{"compound": "orthorhombic Al5BiP4", "space_group": "No. 25", "method": "r²SCAN+rVV10", "volume [Å³/atom]": 21.4}